First-principles data

formula, symmetry, system, theory, remark, surface energy γ [J m-2], measured
orthorhombic AlIn₂P₃ (010) surface, Imm2, 12.2-Å-thick slab, PBEsol, -, 0.71, -
trigonal BInP₂ (112̄0) surface, P3m1, 5.5-Å-thick slab, PBE, -, 0.19, -
monoclinic Bi₂In₂Ni₃ (110) surface, C2/m, 7.9-Å-thick slab, PBE, -, 0.79, -
rhombohedral GeSe (112̄0) surface, -, 15.7-Å-thick slab, PBE, doubtful: it includes the strain energy of another functional's geometry, 0.31, -
B19 IrMo (001) surface, Pmma, 19.2-Å-thick slab, vdW-DF-cx, doubtful: it includes the strain energy of another functional's geometry, 3.16, -
rhombohedral AlGaO₃ (112̄0) surface, R3̄, 9.9-Å-thick slab, MACE-MPA-0 (machine-learned potential), -, 1.56, -
hexagonal NiPd (112̄0) surface, P6̄m2, 8.0-Å-thick slab, r2SCAN, doubtful: it includes the strain energy of another functional's geometry, 1.61, -
monoclinic Ge₂Si₄W₃ (010) surface, C2/m, 6.9-Å-thick slab, MACE-MPA-0 (machine-learned potential), -, 1.69, -
rhombohedral ordered Ga₀.₂Al₀.₈Sb (112̄0) surface, R3m, 6.6-Å-thick slab, LDA, doubtful: it includes the strain energy of another functional's geometry, 0.74, -
orthorhombic SSe₂Zn₃ (100) surface, Cmc2₁, 11.7-Å-thick slab, PET-OMAD-S+D3(BJ) (machine-learned potential), -, 0.64, -
tetragonal CrNbO₄ (100) surface, I4̄m2, 7.7-Å-thick slab, PBEsol, -, 0.80, -
CaF2-type CoSi₂ (111) surface, -, 15.3-Å-thick slab, PET-OMat-S (machine-learned potential), -, 1.28, -
FeB-type NiY (010) surface, Pnma, 8.1-Å-thick slab, r2SCAN, doubtful: it includes the strain energy of another functional's geometry, 1.39, -
rhombohedral AgCu₃Pt (112̄0) surface, R3m, 5.5-Å-thick slab, PBE, -, 1.40, -
rhombohedral CuNiRu₂ (112̄0) surface, R3̄m, 3.9-Å-thick slab, PBE, -, 2.63, -
Sn2SSe, R-3m, "(11-20) surface, 4.1 Å film", PBEsol, -, 0.21, -
tetragonal Pd₂Pt (001) surface, I4/mmm, 11.9-Å-thick slab, MACE-MPA-0 (machine-learned potential), -, 1.68, -
fluorite-type F₂Sr (110) surface, -, 10.0-Å-thick slab, PET-MAD-S 1.6 (machine-learned potential), -, 0.67, "F2Sr (fluorite, Fm-3m): surface energy = 0.356 J/m² (controlled cleavage)"
monoclinic MoP₂ (100) surface, C2/m, 3.7-Å-thick slab, LDA, doubtful: it includes the strain energy of another functional's geometry, 1.77, -
cubic CoFe (110) surface, Pm3̄m, 9.9-Å-thick slab, PBE, doubtful: it includes the strain energy of another functional's geometry, 2.28, -
rhombohedral FeMnSSe (112̄0) surface, R3m, 7.0-Å-thick slab, PBEsol, doubtful, 0.59, -
Be2YTaSi2, P-3m1, "(11-20) surface, 3.7 Å film", PET-OMat-S (machine-learned potential), -, 1.86, -
tetragonal Ir₃V (100) surface, I4/mmm, 3.8-Å-thick slab, optB88-vdW, doubtful: it includes the strain energy of another functional's geometry, 3.49, -
tetragonal Bi₂O₂Te (101) surface, I4/mmm, 7.6-Å-thick slab, PBEsol+D3(BJ), doubtful: it includes the strain energy of another functional's geometry, 1.09, -